Simulation summary

Cu₃PdY₂Ge₄ (P4̄m2, tetragonal) by DFT-r2SCAN -> 11 component of the elastic stiffness tensor in Voigt notation 153 GPa, 12 component of the elastic stiffness tensor in Voigt notation 78.4 GPa, 13 component of the elastic stiffness tensor in Voigt notation 97.4 GPa, 33 component of the elastic stiffness tensor in Voigt notation 163 GPa, 44 component of the elastic stiffness tensor in Voigt notation 35.5 GPa, 66 component of the elastic stiffness tensor in Voigt notation 43.8 GPa